GGA-PBEsol predicts that the Hg<sub>3</sub>STe<sub>2</sub>(0 1 0) surface (Cmc2<sub>1</sub>, no. 36) (11.5 Å film) has an E<sub>vac</sub> − E<sub>VBM</sub> of 5.1 eV.
HSE predicts that the V<sub>3</sub>WCr(1 1 0) surface (C2/m, no. 12) (8.7 Å film) (remark: doubtful: it includes the strain energy of another functional's geometry) has a surface energy per unit area of 3.2 J m⁻².